Computed values

When AlSc2N3 (Immm) is calculated with MACE-MPA-0 (machine-learned potential), the formation energy is -1.6 eV atom⁻¹.
We ran MACE-MPA-0 (machine-learned potential) on CoIr3 (Imm2) and found that its formation energy is 0.0 eV atom⁻¹.